* orthorhombic CaGaAlS4 [Cmcm, orthorhombic]: PBEsol formation energy -1.24 eV per atom
* orthorhombic In3Al2P4Sb [Imm2, orthorhombic]: PBEsol formation energy -0.26 eV per atom